P_Si at the (211) twin boundary in C11b MoSi2, Si substitutional site, 3.4 Å off the boundary plane, 1 solute/0.85 nm² | r2SCAN (remark: not checked against measurements) | segregation energy from substitutional solution in the MoSi2 bulk (negative when the solute is bound) -0.02 eV
Mn on the Si site at the coincidence interface between tetragonal MoSi2(110) and N-terminated TiN(111), Si replaced by a solute atom 1.3 Å from the interface, coverage one solute per 0.71 nm², 4 and 9 surface cells matched, relative rotation 0.1°, TiN strained 0.9% and 0.6% | r2SCAN (remark: not checked against measurements; an idealized interface, with no sites tried inside the TiN) | segregation energy from substitutional solution in the MoSi2 bulk (negative when the solute is bound) -1.04 eV